Simulation summary

1. dissociation of adsorbed MoO2I2 into adsorbed MoOI2 and O on Mo(321): rev-vdW-DF2 (remark: it probably has a faster way to split; further bonds break past the saddle) Mo-O distance in the transition state (breaking bond) 2.37 Å, magnitude of the transition state's imaginary frequency (rigid slab) 71 cm-1, net Bader charge on the adsorbate in the transition state -2.27 e, zero-point correction to the forward barrier -0.01 eV
2. reaction Mo(CO)* → Mo* + CO* on Si-terminated Mo3Si(110): rev-vdW-DF2 (remark: an earlier saddle may be higher) Mo-O distance in the transition state (breaking bond) 2.65 Å, magnitude of the transition state's imaginary frequency (rigid slab) 61 cm-1, net Bader charge on the adsorbate in the transition state -0.26 e, zero-point correction to the forward barrier -0.01 eV
3. surface reaction Mo(OH)Cl4(ads) → MoCl4(ads) + OH(ads) on Mo/N-terminated β-Mo2N(001): rev-vdW-DF2 Mo-O distance in the transition state (breaking bond) 2.57 Å, magnitude of the transition state's imaginary frequency (rigid slab) 169 cm-1, net Bader charge on the adsorbate in the transition state -1.51 e, zero-point correction to the forward barrier -0.02 eV
4. splitting of chemisorbed MoOBr into adsorbed MoBr and an oxygen adatom on Si-terminated MoSi2(112) with the tetragonal structure: rev-vdW-DF2 Mo-O distance in the transition state (breaking bond) 2.27 Å, magnitude of the transition state's imaginary frequency (rigid slab) 112 cm-1, net Bader charge on the adsorbate in the transition state -1.24 e, zero-point correction to the forward barrier -0.02 eV
5. the reaction MoO2I2* → MoOI2* + O* on Si-terminated Mo5Si3(110): rev-vdW-DF2 (remark: it probably has a faster way to split) Mo-O distance in the transition state (breaking bond) 2.39 Å, magnitude of the transition state's imaginary frequency (rigid slab) 204 cm-1, net Bader charge on the adsorbate in the transition state -2.50 e, zero-point correction to the forward barrier -0.01 eV